Calculated properties

With TASK, we obtain for the (010) surface of Ir1 Si1 Te1 [P21/c] (12.5 Å slab) an ionization potential of 4.96 eV.
With PBEsol+D3(BJ), we obtain for a V_Hg (q = 0) center (next to 3 S and 1 Se) in ordered Cd0.5Hg0.5S0.5Se0.5 [P3m1] (36-atom supercell, referenced to the pure elements) (remark: doubtful: it includes the strain energy of another functional's geometry) a formation energy of 2.64 eV.
Calculations on a V_O (q = 0) center in Ba5 Bi2 O2 [P4/mmm] (36-atom simulation cell) with r²SCAN+rVV10 (remark: doubtful: the moment doesn't fit the electron count, so bands are partly filled on this k-mesh) yield a net spin moment of the cell of 1.452 μB and a largest spin moment on one atom of 0.034 μB.
Calculations on the (100) surface of Ag2 Ge1 S2 Se1 [Cmc21] (17.7 Å slab) with HSE12s yield a calculated smallest direct gap of 1.933 eV.
With GGA-PBEsol, we obtain for a V_Fe (q = 0) center in Al2 Co1 Fe1 [P4/mmm] ((001)-oriented, in-plane biaxial strain of +2.25%, supercell size 32 atoms) a mean outward shift of the defect site's first shell of neighbours of 0.013 Å and a largest shift of a host atom of 0.086 Å.
With LDA, we obtain for a Sn_Ge (q = 0) center (site 1 of 5) in Ge11 Sn1 [P31m] (supercell of 36 atoms, under germanium-rich conditions) (remark: doubtful: it includes the strain energy of another functional's geometry) a formation energy of -0.37 eV.
With r²SCAN, we obtain for a Pb_Al center in Ti2AlC MAX phase (5.56% Pb doping) a lattice constant a of 3.062 Å, a lattice constant c of 13.73 Å, a mean distance from the doped site to its 12 nearest neighbours of 3.040 Å and a change in volume per atom of 0.609 %.
Calculations on a V_Nb (q = 0) center in a sheet of Mo1 Nb1 Se4 (36-atom supercell, referenced to the pure elements) with GGA-PBEsol yield a formation energy of 5.29 eV.
With HSE, we obtain for the (100) surface of Cd2ZnSeTe2 [Cmc21] (6.6 Å film) a calculated band gap of 2.51 eV.
With HSE, we obtain for the (001) surface of Ge5 Si1 [C2/m] (film thickness: 10.2 Å, termination: H) a calculated smallest direct gap of 2.098 eV and a surface energy relative to the bulk and H2 molecules of 0.490 J/m².
With GGA-PBEsol, we obtain for the (010) surface of Ir1 Sn1 Te4 [C2/m] (8.2 Å slab) a density of states within about 0.2 eV of the Fermi level of 0.568 states/eV per atom.
With optB86b-vdW, we obtain for V substituting for Cu in Cu3N [Pm-3m] (1 in 24) (remark: doubtful: the moment doesn't fit the electron count, so bands are partly filled on this k-mesh) a net spin moment of the cell of 2.448 μB and a largest spin moment on one atom of 1.777 μB.
With GGA-PBEsol, we obtain for the (100) surface of Ba1 In1 Sn1 Zn2 [P4/nmm] (7.0 Å slab) a work function of 3.56 eV.
Calculations on vanadium incorporated on the Cd sublattice in wurtz-stannite Cu2CdSiS4 (substituted fraction x = 1/4) with r²SCAN yield a lattice constant a of 7.671 Å, a lattice constant b of 6.386 Å, a lattice constant c of 6.180 Å, a mean distance from the doped site to its 4 nearest neighbours of 2.447 Å and a change in volume per atom of -0.989 %.
With HSE12s, we obtain for the (11-20) surface of Co1 Cu1 P2 Sr2 [P-6m2] (3.9 Å slab) a magnetic moment of 0.33 μB/atom.
With r²SCAN+rVV10, we obtain for Sn3Bi12S19Cl2 [Cm] (close pair) (remark: doubtful) an interaction energy of the pair (negative for attraction) of 0.157 eV.
With r²SCAN, we obtain for a V_Hf (q = 0) center (next to 1 Cu and 7 Zn) in Cu1 Hf6 Zn5 [C2/m] (24-atom simulation cell) a mean outward shift of the defect site's first shell of neighbours of -0.371 Å and a largest shift of a host atom of 0.486 Å.
With PET-OMAD-S (machine-learned potential), we obtain for a V_Al (q = 0) center in Al1 Pt5 [P4/mmm] (supercell of 54 atoms, under aluminum-rich conditions) a formation energy of 2.59 eV.
Calculations on the (010) surface of Hg3 S2 Se1 [Cc] (6.3 Å slab) with HISS yield a calculated band gap of 1.94 eV.
With MS1, we obtain for Sc1 V2 [I4/mmm] (remark: doubtful: it includes the strain energy of another functional's geometry) a formation energy of 0.14 eV/atom.
With GGA-PBEsol, we obtain for the (100) surface of Au3 Pd4 Sn1 [I4/mmm] (6.3 Å slab) a surface energy of 1.38 J/m2.
With HSE, we obtain for a V_S (q = 0) center in Ni3 Rb2 S4 [Fmmm] (36-atom supercell, referenced to the pure elements) a formation energy of 2.93 eV.
Calculations on InSnBi [I4mm] with HSE yield a density of states within about 0.2 eV of the Fermi level of 0.460 states/eV per atom and a mean Fermi velocity of 11.68 10⁵ m/s.
With rVV10, we obtain for a Mn_i (q = 0) center in Mn1 Te6 Ti2 [P-3m1] (36-atom supercell, referenced to the pure elements) a formation energy of 0.39 eV.
With r²SCAN, we obtain for the (100) surface of MoPt8 [I4/mmm] (8.3 Å film) a work function of 5.41 eV.
Calculations on a V_Se (q = 0) center (site 2 of 2) in ordered ZnSe0.5Te0.5 [Pmm2] (24-atom simulation cell) with RS-DDH yield a calculated widest gap near the Fermi level of 1.667 eV and a calculated gap between filled and empty levels of 1.667 eV. As measured, undoped ZnSe0.5Te0.5 (alloy, F-43m) has a band gap of 2.3 eV.
Calculations on NbCoAl [Pnma] with GGA-PBEsol yield a formation energy of -0.36 eV/atom.
Calculations on BaMnP2O7 [P-1] with GGA-PBEsol yield a formation energy of -2.46 eV/atom.
With GGA-PBEsol, we obtain for the (100) surface of LaIrGeN [P4/nmm] (8.1 Å film) a work function of 3.39 eV.
Calculations on the (10-10) surface of Co1 Ni2 Zn1 [R-3m] (3.6 Å slab) with GGA-PBEsol yield a magnetic moment of 0.66 μB/atom.
Calculations on ordered Mg0.5Zn2.5Hf2 [P4/mmm] with PET-MAD-S 1.6 (machine-learned potential) (remark: doubtful: it relaxed to a cell whose proportions differ from the given one's by over 8%) yield a bulk modulus of 98 GPa.
Calculations on the (010) surface of Sc2 Te3 [P21/m] (4.1 Å slab) with LDA yield an ionization potential of 5.91 eV.